Calculated properties

crystal; system; method; remark; normalized out-of-plane polarization P/P_bulk in the middle of the film [%]
short-circuited TiN(111)/Al0.67Sc0.33N(0001)/TiN(111) capacitor with a wurtzite film and Ti-terminated electrodes; 8 ML (cation planes), minority cation in zigzag chains, rocksalt TiN strained in-plane to the film, sharp interfaces, single domain, interfacial metal layer of the top electrode replaced by Pt, P pointing toward the top interface; r2SCAN+rVV10; "not checked against measurements; the electrode is strained by up to 5.6%; an electrode reconstructed"; 108